Formula & System & Method & Remark & ⟨d_NN⟩ around C [Å] & off-centre displacement of carbon [Å] & Mean undoped-host bond length at the substitution site [Å] \\
\hline
C-substituted AlSb (F-43m, 1.56% C occupancy on the Al site, 2.7×10²⁰ cm⁻³) & periodic array of neutral dopants, at the undoped r2SCAN+rVV10 lattice, site symmetry -43m & DFT (r2SCAN) & not checked against measurements & 2.354 & 0.00 & 2.667 \\